Calculated properties

DFT-r2SCAN run on BaSi₂ [P4₃32] finished: 11 component of the elastic stiffness tensor in Voigt notation = 94.2 GPa, 12 component of the elastic stiffness tensor in Voigt notation = 38.4 GPa, 44 component of the elastic stiffness tensor in Voigt notation = 47.6 GPa